Q: What does DFT-r2SCAN give for Ho2PbPd2 in P4/mbm (remark: 4f levels left out)?
A: The computed band gap with spin-orbit coupling is 0.00 eV.

Task: estimate the r²SCAN+rVV10 result for K2PuSnTe4 in P2/m.
Answer: computed band gap with spin-orbit coupling 0.00 eV

Task: estimate the DFT-HSE06 result for Ag2BiGeSe4 in Pmn21.
Answer: computed band gap with spin-orbit coupling 0.00 eV

Q: What does DFT-HSE06 give for Sr10Cu5W2Mo3O30 in P-1?
A: The computed band gap with spin-orbit coupling is 3.29 eV.

Task: estimate the DFT-r2SCAN result for CrMo6W in P4/mmm.
Answer: computed band gap with spin-orbit coupling 0.00 eV

Q: What does DFT-HSE06 give for InMo3Te3 in P63/m?
A: The computed band gap with spin-orbit coupling is 0.00 eV.
Experiment gives InMo3Te3 (P63/m) a band gap of 0 eV (a metal, no gap).

Task: estimate the DFT-r2SCAN result for Cu2HfZr in P4/mmm.
Answer: computed band gap with spin-orbit coupling 0.00 eV

Task: estimate the DFT-r2SCAN result for Al2MgPt5 in I4/mmm.
Answer: computed band gap with spin-orbit coupling 0.00 eV

Task: estimate the r²SCAN+rVV10 result for K4Pu3Se8Th in R-3m.
Answer: computed band gap with spin-orbit coupling 0.00 eV

Q: What does DFT-r2SCAN give for Au2Ba8RhZn in P2/m?
A: The computed band gap with spin-orbit coupling is 0.00 eV.

Task: estimate the DFT-r2SCAN result for AuNa2O2 in I4/mmm.
Answer: computed band gap with spin-orbit coupling 0.00 eV

Q: What does DFT-r2SCAN give for HfNbGe2Sb2 in P4mm?
A: The computed band gap with spin-orbit coupling is 0.00 eV.

Q: What does DFT-HSE06 give for WNiP2 in P63/mmc?
A: The computed band gap with spin-orbit coupling is 0.00 eV.

Q: What does DFT-HSE06 give for Bi2FrIn in C2/c?
A: The computed band gap with spin-orbit coupling is 0.00 eV.

Q: What does DFT-r2SCAN give for C3HfNb2 in Immm?
A: The computed band gap with spin-orbit coupling is 0.00 eV.

Task: estimate the DFT-r2SCAN result for Bi2SbZr4 in I-42d.
Answer: computed band gap with spin-orbit coupling 0.00 eV